Crystal	Space group	Case	Method	Remark	Result
TiNiAl2	P4/mmm	-	HSE06	-	mean density of states in a window of roughly ±0.2 eV centred on EF 0.326 states/eV per atom; Fermi velocity averaged over the Fermi surface 5.880 10⁵ m/s
TiCoPtGa (100) surface	I-4m2	7.7-Å-thick slab	HSE06	-	mean density of states in a window of roughly ±0.2 eV centred on EF 0.442 states/eV per atom
NbCuAl (100) surface	I4mm	7.2-Å-thick slab	r²SCAN	-	mean density of states in a window of roughly ±0.2 eV centred on EF 0.655 states/eV per atom
Zr3Te (110) surface	P4/mmm	10.5-Å-thick slab	SCAN+rVV10	-	mean density of states in a window of roughly ±0.2 eV centred on EF 1.034 states/eV per atom
MgMnRhPt	F-43m	(110) surface, 4.3 Å film	PBEsol	-	mean density of states in a window of roughly ±0.2 eV centred on EF 0.779 states/eV per atom; spin polarization around the Fermi energy 44.67 %; maximum site-projected spin moment 3.616 μB
DyAgSb2	P4/nmm	(100) surface, 4.3 Å film	PBEsol	-	mean density of states in a window of roughly ±0.2 eV centred on EF 2.112 states/eV per atom; spin polarization around the Fermi energy -75.48 %; maximum site-projected spin moment 4.563 μB
EuCdSn (10-10) surface	P63mc	4.2-Å-thick slab	HISS	doubtful	mean density of states in a window of roughly ±0.2 eV centred on EF 0.185 states/eV per atom
TiVMoCo	P4mm	(110) surface, 8.5 Å film	LDA	-	mean density of states in a window of roughly ±0.2 eV centred on EF 1.158 states/eV per atom
Sc6Te2Se (010) surface	C2/m	5.7-Å-thick slab	PBEsol	-	mean density of states in a window of roughly ±0.2 eV centred on EF 1.234 states/eV per atom
HfMoN2 (010) surface	Pnma	7.5-Å-thick slab	optPBE-vdW	-	mean density of states in a window of roughly ±0.2 eV centred on EF 0.408 states/eV per atom
Pt2PdTe6	-	(11-20)-oriented film, thickness ≈ 10 Å, indexed as {10-10} in the underlying hexagonal cell, S substituted for the outermost Te	r²SCAN	-	mean density of states in a window of roughly ±0.2 eV centred on EF 0.522 states/eV per atom
InAl8	I4/mmm	(100) surface, 13.2 Å film	HSE06	-	mean density of states in a window of roughly ±0.2 eV centred on EF 0.342 states/eV per atom